[HSE06 on r²SCAN geometries] a-InGaZnO4 (cooling rate 3 K/ps), O atom (bonded to 1 In, 1 Ga and 1 Zn at 1.85 to 2.19 Å), defect-free quenched configuration #8 (remark: such values missed their lab check; a learned potential made the glass): quadrupole coupling C_Q of ¹⁷O = 5.66 MHz